Computed values

hydroxylated α-Al₂O₃(0001) (15.3 bridging OH/nm²), C atom (in a molecule with no bond to the surface; bonded to O and 2 C; one of 2 alike) of intact adsorbed acetylacetone (enol), adsorbate coverage of 0.73 per nm²
functional: r²SCAN ΔSCF on r²SCAN+rVV10 geometries
remark: not checked against measurements
initial-state part of the C 1s shift (relative to C bonded to O and 2 C in gaseous Hacac, 1.25, 1.43 and 1.50 Å from its heavy neighbours): 0.11 eV